Calculated properties

We ran r2SCAN meta-GGA on LaYMgZn (F-43m) and found that its mean La Bader volume is 28.4 Å³, its mean Y Bader volume is 21.6 Å³, its mean Mg Bader volume is 25.2 Å³ and its mean Zn Bader volume is 32.2 Å³.
When ReS₂O₉Cl (P-1, triclinic) is calculated with r2SCAN+rVV10, the effective mass of holes at an angle of 14° to [111] is 14 m0 and the effective mass of holes at an angle of 22° to [01−1] is 16 m0.
We ran r2SCAN meta-GGA on La3Pt2P4 (C2/m) and found that its position of the reflectivity dip is 430 nm and its reflectance at the dip is 38 %.
We ran r2SCAN meta-GGA on CaP2O6 (Cc) and found that its enthalpy of formation is -2.70 eV/atom. Experiment gives CaP2O6 (amorphous) a formation enthalpy of -587 kcal/mol (298 K).
When Np2BrCl8 (C2/m) is calculated with r2SCAN+rVV10, the local magnetic moment on Np is 2.53 Bohr magnetons and the local magnetic moment on Br is -0.08 Bohr magnetons.
We ran r2SCAN meta-GGA on Sc₂CuSe (Cmcm, orthorhombic) and found that its bulk modulus K is 90 GPa.
We ran r2SCAN meta-GGA on BaPt₂CuZn₄ (R-3m, rhombohedral) and found that its mean atomic volume is 18.5 Å3/atom.
We ran r2SCAN meta-GGA on LaRhCuGaSn (P4/nmm) and found that its mean net atomic charge of La from Bader analysis is 1.58 e, its mean net atomic charge of Rh from Bader analysis is -1.17 e, its mean net atomic charge of Cu from Bader analysis is -0.42 e, its mean net atomic charge of Ga from Bader analysis is -0.18 e and its mean net atomic charge of Sn from Bader analysis is 0.20 e.